Computed values

compound; space group; functional; remark; result
tetragonal GdBi2O4Br; P4/mmm; r²SCAN; -; "rigidity modulus 40 GPa; elastic modulus 101 GPa"
Mn4Al3Si5; P4mm; PBEsol; the magnetic order is undecided; "maximum atomic magnetic moment μ_max 0.37 μB; Js 0.08 T; unsigned degree of spin polarisation at EF 74 %; energy advantage of parallel spin alignment over the best alternative arrangement 2 meV per magnetic atom"